First-principles data

* monoclinic ZrO₂, Ga-on-Zr substitution, charge +1, spin 1, about C1 symmetry, nucleus: O with 1 Ga at 1.98 Å and 3 Zr at 2.24 to 2.41 Å, 2.86 Å from the atom with the most spin: DD-PBE0 on HSE06 geometries (remark: a lower, rearranged state exists) ¹⁷O Fermi contact term -3.01 MHz, A_dip(¹⁷O) (A∥ = A_iso + 2A_dip) -4.31 MHz, ¹⁷O quadrupole coupling constant -2.80 MHz, Voronoi spin population of the atom 0.055 electrons
* HfO₂ (space group Pca2₁, #29), complex formed by a F-on-O substitution and a Si-on-Hf substitution, charge 0, spin 1/2, on the O site with 3 Hf at a mean 2.10 Å, about C1 symmetry, nucleus: O with 1 Si at 1.69 Å and 2 Hf at 2.17 to 2.34 Å, 1.69 Å from the atom with the most spin: DD-PBE0 on HSE06 geometries (remark: this charge is never the stable one; the electron may be partly the host's own) ¹⁷O Fermi contact term -80.0 MHz, A_dip(¹⁷O) (A∥ = A_iso + 2A_dip) -11.1 MHz, ¹⁷O quadrupole coupling constant -3.89 MHz, Voronoi spin population of the atom 0.071 electrons